DFT results

Calculations on a single Rh adatom at an A-type step on Rh(111) with Sb in every other edge site with transition-state theory on r2SCAN+rVV10 with PBEsol's prefactor (remark: this method missed its lab check on barriers; the adatom is metastable, as it's lower once it enters or rearranges the surface; the slab's magnetism may be an artefact; the added element's arrangement is assumed) yield a rate per path of hopping on the terrace (25 °C) of 2.7e+10 s⁻¹ and a rate per path of hopping on the terrace (100 °C) of 6.2e+10 s⁻¹.
With transition-state theory on r2SCAN+rVV10, we obtain for a single Ir adatom at a B-type step on Ir(111) with Ti in every other edge site (remark: this method missed its lab check on barriers; the adatom is metastable, as it's lower once it enters or rearranges the surface; the added element's arrangement is assumed) a rate per path of hopping on the terrace (25 °C) of 750000 s⁻¹, a rate per path of hopping on the terrace (100 °C) of 1.5e+07 s⁻¹, a rate per path of hopping on the terrace (250 °C) of 4.9e+08 s⁻¹ and a rate per path of hopping on the terrace (400 °C) of 3.3e+09 s⁻¹.
With transition-state theory on r2SCAN+rVV10, we obtain for a single Cu adatom at an A-type step on Cu(111) with Ge in every other edge site (remark: this method missed its lab check on barriers; the added element's arrangement is assumed; only a scale, as the barrier is under 3 kT) a rate per path of hopping on the terrace (100 °C) of 1.1e+11 s⁻¹, a rate per path of hopping on the terrace (250 °C) of 2.6e+11 s⁻¹ and a rate per path of hopping on the terrace (400 °C) of 4.1e+11 s⁻¹.
Calculations on a single Ni adatom at a B-type step on Ni(111) with transition-state theory on r2SCAN+rVV10 with RPBE's prefactor (remark: this method missed its lab check on barriers; only a scale, as the barrier is under 3 kT) yield a rate per path of hopping on the terrace (100 °C) of 1.7e+11 s⁻¹, a rate per path of hopping on the terrace (250 °C) of 3.6e+11 s⁻¹ and a rate per path of hopping on the terrace (400 °C) of 5.4e+11 s⁻¹.
Calculations on a single Cu adatom at an A step (with a square microfacet) of Ru(0001) with transition-state theory on RPBE with PBEsol's prefactor (remark: the same calculation in r2SCAN+rVV10 missed its lab check on barriers) yield a rate per path of hopping on the terrace (25 °C) of 4.9e+10 s⁻¹.
With transition-state theory on PBEsol with r2SCAN+rVV10's prefactor, we obtain for a single Al adatom at a B-type step on Al(111) (remark: the same calculation in r2SCAN+rVV10 missed its lab check on barriers; only a scale, as the barrier is under 3 kT) a rate per path of hopping on the terrace (100 °C) of 3e+11 s⁻¹, a rate per path of hopping on the terrace (250 °C) of 6.1e+11 s⁻¹ and a rate per path of hopping on the terrace (400 °C) of 9.1e+11 s⁻¹.
Calculations on a single Ir adatom at a close-packed step of fcc Co(100) with transition-state theory on r2SCAN+rVV10 with RPBE's prefactor (remark: this method missed its lab check on barriers; the adatom is metastable, as it's lower once it enters or rearranges the surface) yield a rate per path of hopping on the terrace (25 °C) of 1.6e-06 s⁻¹, a rate per path of hopping on the terrace (100 °C) of 0.0070 s⁻¹, a rate per path of hopping on the terrace (250 °C) of 100 s⁻¹ and a rate per path of hopping on the terrace (400 °C) of 20000 s⁻¹.
With transition-state theory on PBEsol, we obtain for a single molybdenum adatom at a close-packed step of Ta(110) (remark: the same calculation in r2SCAN+rVV10 missed its lab check on barriers) a rate per path of hopping on the terrace (25 °C) of 550 s⁻¹, a rate per path of hopping on the terrace (100 °C) of 47000 s⁻¹, a rate per path of hopping on the terrace (250 °C) of 7.5e+06 s⁻¹ and a rate per path of hopping on the terrace (400 °C) of 1.2e+08 s⁻¹.